DFT results

Calculations on a free-standing HfO2 slab (parent phase: monoclinic P21/c, orientation: (100), cation layers: 6) (27 Å² surface cell, each side modified by 1 × (−3 O, +2 N)) with r²SCAN+rVV10 (remark: not checked against measurements) yield an average nearest-neighbour bond length in cation plane 1 counted inwards from the surface (mean of upper and lower faces) of 2.041 Å, an average nearest-neighbour bond length in cation plane 2 counted inwards from the surface (mean of upper and lower faces) of 2.140 Å and an average nearest-neighbour bond length in cation plane 3 counted inwards from the surface (mean of upper and lower faces) of 2.126 Å.